With GAM, we obtain for neutral interstitial boron (B$_\text{i}$) in K2 O6 Ru1 Ti1 (space group Fm$\bar{3}$m) (calculated in a cell of 40 atoms) a density of states within about 0.4 eV of the Fermi level of 0.452 states/eV per atom.
With HISS, we obtain for Al5 Co1 (space group I4/mcm) a density of states within about 0.4 eV of the Fermi level of 0.225 states/eV per atom.
Calculations on a neutral vacant scandium site (Va$_\text{Sc}$) (9-fold site) in As1 Co2 Sc5 (space group Fmmm) (calculated in a cell of 32 atoms) with HSEsol yield a density of states within about 0.4 eV of the Fermi level of 0.605 states/eV per atom.
Calculations on lead on the niobium site (Pb$_\text{Nb}$) in Co8 Nb2 Ta1 Ti1 (space group P$\bar{4}$m2) (substituted fraction x = 1/4) with LDA yield a density of states within about 0.4 eV of the Fermi level of 1.439 states/eV per atom, a spin polarisation near the Fermi level of -1.58 % and a largest spin moment on one atom of 0.065 μB.
Calculations on Ba6PdAu2Ag (space group R3) with PBEsol yield a density of states within about 0.4 eV of the Fermi level of 0.670 states/eV per atom.
Calculations on As3 Sc5 (space group P6$_{3}$/mcm) with r2SCAN yield a density of states within about 0.4 eV of the Fermi level of 0.710 states/eV per atom.
Calculations on a neutral zinc antisite on the yttrium site (Zn$_\text{Y}$) (next to 6 Ga and 1 Zn) in Ga3 Y4 Zn1 (space group Pmm2) (calculated in a cell of 32 atoms) with r2SCAN yield a density of states within about 0.4 eV of the Fermi level of 0.766 states/eV per atom.
Calculations on Ag substituting for Pd in L12 TiPd3 (space group Pm-3m) (1 in 24) with OFR2 (remark: doubtful) yield a density of states within about 0.4 eV of the Fermi level of 1.040 states/eV per atom.
Calculations on a neutral vacant tungsten site (Va$_\text{W}$) (site 1 of 2) in Nb5 W3 (space group P4/mmm) (calculated in a cell of 32 atoms) with r2SCAN+SOC yield a density of states within about 0.4 eV of the Fermi level of 0.867 states/eV per atom.
With HSE06, we obtain for Ag1 Ga4 La2 Zn3 (space group P$\bar{4}$m2) a density of states within about 0.4 eV of the Fermi level of 0.291 states/eV per atom.
With r2SCAN, we obtain for palladium on the zinc site (Pd$_\text{Zn}$) in Ti$_{2}$ZnN MAX phase (substituted fraction x = 1/8) a density of states within about 0.4 eV of the Fermi level of 0.530 states/eV per atom.
With LDA, we obtain for a neutral vacant tin site (Va$_\text{Sn}$) in Ge1 Si3 Sn1 (space group C2/m) (calculated in a cell of 30 atoms) a density of states within about 0.4 eV of the Fermi level of 0.173 states/eV per atom.
Calculations on a substitutional aluminum dopant (Al$_\text{Sn}$) in alpha-Sn (space group Fd$\bar{3}$m) (3.12% Al-doped) with LDA (remark: doubtful) yield a density of states within about 0.4 eV of the Fermi level of 0.158 states/eV per atom.
With PBEsol, we obtain for Al1 C4 Ta2 Zr1 (space group P1) a density of states within about 0.4 eV of the Fermi level of 0.194 states/eV per atom.
Calculations on As substituting for Co in L10 CoPt (space group P4/mmm) (1 in 16) with WC yield a density of states within about 0.4 eV of the Fermi level of 1.153 states/eV per atom, a spin polarisation near the Fermi level of -60.22 % and a largest spin moment on one atom of 1.947 μB.
With r2SCAN+SOC, we obtain for Si substituting for Cu in CaCuO2 (space group P4/mmm) (1 in 8) a density of states within about 0.4 eV of the Fermi level of 0.205 states/eV per atom.
Calculations on nickel on the cobalt site (Ni$_\text{Co}$) in Al1 Co2 Si2 (space group P$\bar{3}$m1) (substituted fraction x = 1/18) with PBEsol yield a density of states within about 0.4 eV of the Fermi level of 0.306 states/eV per atom.
Calculations on a neutral vacant scandium site (Va$_\text{Sc}$) in Ir1 Ni3 Sc2 (space group R$\bar{3}$m) (calculated in a cell of 24 atoms) with PBEsol yield a density of states within about 0.4 eV of the Fermi level of 0.881 states/eV per atom.
Calculations on boron on the carbon site (B$_\text{C}$) in a sheet of C2 F3 Sc4 (substituted fraction x = 1/8) with LDA yield a density of states within about 0.4 eV of the Fermi level of 0.275 states/eV per atom.
Calculations on Ir7 Nb5 (space group Pmm2) with vdW-DF-C09 yield a density of states within about 0.4 eV of the Fermi level of 0.808 states/eV per atom.
With HISS, we obtain for In1 Ni6 Sn1 (space group P$\bar{6}$m2) a density of states within about 0.4 eV of the Fermi level of 0.442 states/eV per atom.
Calculations on Ag substituting for Ta (13-fold site) in Ta2Se (space group P4/nmm) (1 in 16) with optPBE-vdW yield a density of states within about 0.4 eV of the Fermi level of 0.501 states/eV per atom.
With PBEsol, we obtain for Pd1 Se1 (space group P6$_{3}$/mmc) a density of states within about 0.4 eV of the Fermi level of 0.537 states/eV per atom.
Calculations on a neutral vacant zinc site (Va$_\text{Zn}$) in C2 S1 V4 Zn1 (space group P$\bar{6}$m2) (calculated in a cell of 32 atoms) with PBEsol yield a density of states within about 0.4 eV of the Fermi level of 0.668 states/eV per atom.